crystal  space group  theory  energy of mixing from Ga2AsSb and Al2AsSb in the R3m structure [meV/atom]
ordered Al0.75Ga0.25As0.5Sb0.5  Pm  AM05  2.388